r2SCAN+rVV10 gives a neutral Mn-on-Te antisite defect (MnTe) in MnTe$_2$S$_6$ (space group #12) (27-atom supercell) a mean outward shift of the defect site's first shell of neighbours of -0.276 Å and a largest shift of a host atom of 0.534 Å.